First-principles data

r2SCAN+rVV10 gives Cd$_{2}$Cl$_{5}$(CN) [#8] a calculated Kane energy of the transition across the least direct gap of 0.00 eV.